First-principles data

Ga_Sb (next to 6 Sb) in BiSb3 [R3m] (1/21 substitution) was studied in PBEsol, where its density of states within about 0.4 eV of the Fermi level equals 0.285 states/eV per atom.
Within PBE, Hf_Ta (site 1 of 3) in Zr2Ta5C7 [P-1] (1/10 substitution) is found to have a density of states within about 0.4 eV of the Fermi level of 0.280 states/eV per atom.
As substituting for Si in LaRu2Si2 [I4/mmm] (1 in 10) was studied in r2SCAN, where its density of states within about 0.4 eV of the Fermi level equals 0.425 states/eV per atom.
Ga_Al (next to 8 Al and 4 Cu) in Al2Cu [Cmcm] (1/24 substitution) was studied in PBEsol, where its density of states within about 0.4 eV of the Fermi level equals 0.335 states/eV per atom.
Within PBEsol, B substituting for Al (next to 4 Ag and 8 Al) in Ag3Al4 [I4/mmm] (1 in 20) is found to have a density of states within about 0.4 eV of the Fermi level of 0.331 states/eV per atom.
hcp Fe [P63/mmc] was studied in PBE (remark: doubtful), where its density of states within about 0.4 eV of the Fermi level equals 1.367 states/eV per atom.
Within r²SCAN+D3(BJ), HfZr5N6 [C2/m] is found to have a density of states within about 0.4 eV of the Fermi level of 0.306 states/eV per atom.
V_Sn⁰ in Heusler TiFe2Sn [Fm-3m] (32-atom host supercell) was studied in rSCAN, where its density of states within about 0.4 eV of the Fermi level equals 0.596 states/eV per atom, its spin polarisation near the Fermi level equals -22.41 %, its net spin moment of the cell equals 28.75 μB and its largest spin moment on one atom equals 2.654 μB.